Calculated properties

formula; case; theory; remark; Ga 1s binding energy shift without final-state effects, relative to the Ga average in the defect-free film [eV]; Ga 1s binding energy shift in the initial-state approximation, relative to the same atom without the defect [eV]
low-density a-InGaZnO4 (ρ = 5.53 g/cm³); "Ga atom (bonded to 5 O; to 4 O without the defect; 2.51 Å from the defect) at interstitial H (charge -1; as a hydroxyl; nearest metals Zn at 2.4 Å, Zn at 2.4 Å, Ga at 2.5 Å, In at 2.9 Å and Ga at 2.9 Å)"; r2SCAN; "not checked against measurements; a learned potential made the glass; metals trap two of the electrons, and in HSE06 such forms are almost never as stable as charge +1; includes a lasting rearrangement of the glass; without the cell's charged background, about 0.2 eV higher per unit of positive charge; with the core hole its sign may differ"; 0.09; -0.19